First-principles data

HSE06 predicts that interstitial N next to interstitial N in 4H-SiC (P63mc) (4H polytype, charge -1, spin 1/2, about C1 symmetry) (remark: this charge is never the stable one) has a total net spin on carbon atoms of 0.38 electrons, a total net spin on nitrogen atoms of 0.45 electrons and a total net spin on silicon atoms of 0.17 electrons.

r²SCAN on HSE06 geometries gives a defect pair of a phosphorus-on-silicon substitution and a carbon-on-oxygen substitution in low quartz (silica) (defect charge 0, electron spin 1/2, point symmetry ~C1) a total net spin on carbon atoms of 0.78 electrons, a total net spin on oxygen atoms of 0.14 electrons, a total net spin on phosphorus atoms of 0.06 electrons and a total net spin on silicon atoms of 0.02 electrons.